crystal & space group & system & functional & remark & work function φ [eV] \\
\hline
tetragonal NpCuPO & No. 129 & (100)-oriented surface, 3.7-Å-thick slab & HSE06 & doubtful & 4.1 \\